{"compound": "cesium potassium bromide CsK2Br3", "space_group": "I4/mmm", "method": "rev-vdW-DF2", "relative energy vs. the P-3m1 polymorph [meV per atom]": 23.22}